crystal	case	method	remark	non-dissociative adsorption energy (negative if bound) [eV]
amorphous HfO2 with 6.7 OH per nm²	(cyclopentadienyl)tris(dimethylamido)zirconium adsorbed on a full inhibitor layer of butanethiol (bound by BuSH + OH* → C4H9S* + H2O; 3.3 per nm²), 1.19 nm² cell	rev-vdW-DF2//r2SCAN+rVV10	not checked against measurements; one patch of a glass that a learned potential made	-0.68
W (110), bare	MoCl5 adsorbed on a full inhibitor layer of phenylphosphonic acid (bound by PhPO3H2 → PC6H6O3* + ½ H2; 2.0 per nm²), less one molecule per cell,, 1.48 nm² supercell	r2SCAN+rVV10	not checked against measurements	-6.79
SiOCH model surface of methylated a-SiO2 (2.8 Si-CH3/nm², 1.4 OH/nm²)	dicarbonyl(cyclopentadienyl)cobalt adsorbed on a full inhibitor layer of acetic acid (bound by AcOH + OH* → C2H3O2* + H2O; 0.7 per nm²), 1.45 nm² supercell	ωB97M-V//r2SCAN+rVV10	not checked against measurements; one patch of a glass that a learned potential made; the slab may have a lower form	-0.82
a-Si3N4 surface bearing 4.3 NH2 groups and 4.3 NH groups per nm²	H2 adsorbed on a full inhibitor layer of butyltrihydroxysilane (bound by Si(nBu)(OH)3 + NH2* → SiC4H11O3* + NH3; 3.4 per nm²), 1.16 nm² supercell	optB88-vdW//r2SCAN+rVV10	r2SCAN+rVV10 missed its lab check on layers' densities and losses; one patch of a glass that a learned potential made; the slab has a lower form	-0.07
clean TiN(100)	RuO4 adsorbed on a full inhibitor layer of 1-hexyne (bound by BuCCH → C6H9* + ½ H2; 5.6 per nm²), less one molecule per cell,, 1.78 nm² supercell	optB88-vdW//r2SCAN+rVV10	not checked against measurements; its electronic state is in doubt; the adsorbed precursor is ionized, so this holds only at about one per cell	-1.05
Ru (0001), bare	H2O adsorbed on a full inhibitor layer of N,N-dimethylaniline (bound by PhNMe2 → C8H10N* + ½ H2; 1.9 per nm²), 1.57 nm² supercell	RPBE//r2SCAN+rVV10	r2SCAN+rVV10 missed its lab check on layers' densities and losses	0.08
rutile SnO2(110) terminated by 4.7 terminal and 4.7 bridging OH groups per nm²	MoCl5 adsorbed on a full inhibitor layer of (dimethylamino)trimethylsilane (bound by SiMe3(NMe2) + H* → SiC3H9* + C2H7N; 2.3 per nm²), 1.29 nm² supercell	rev-vdW-DF2//r2SCAN+rVV10	not checked against measurements; sensitive to the slab's thickness	-0.34
amorphous Al2O3 with 7.2 OH per nm², carrying the product of Mo(MeCp)(CO)2(NO) → Mo(MeCp)(CO)(NO)* + CO	H2 adsorbed, 1.11 nm² supercell	rev-vdW-DF2//r2SCAN+rVV10	not checked against measurements; one patch of a glass that a learned potential made; the slab has a lower form	-0.11
Cu(100), with half a layer of Cl in fourfold hollows (c(2×2))	Mo(CO)6 adsorbed, 1.01 nm² cell	r2SCAN+rVV10	not checked against measurements	-0.41
Mo native oxide, modeled as a-MoO3 with 4.1 OH/nm²	HfCl4 adsorbed on a full inhibitor layer of ethanol (bound by EtOH + OH* → C2H5O* + H2O; 3.4 per nm²), less one molecule per cell,, 1.46 nm² supercell	ωB97M-V//r2SCAN+rVV10	not checked against measurements; one patch of a glass that a learned potential made	-1.37
bare Mo(110)	Mo(CO)6 adsorbed on a full inhibitor layer of hexanethiol (bound by HexSH → C6H13S* + ½ H2; 5.9 per nm²), 1.54 nm² cell	rev-vdW-DF2//r2SCAN+rVV10	not checked against measurements	-0.31